First-principles data

## NaBO2 (space group R-3c)
r2SCAN+rVV10 results
cohesive energy per atom: 5.75 eV atom⁻¹

## monoclinic Rb4Ge(P2S6)2 (space group C2/c, no. 15)
r2SCAN+rVV10 results
cohesive energy per atom: 3.60 eV atom⁻¹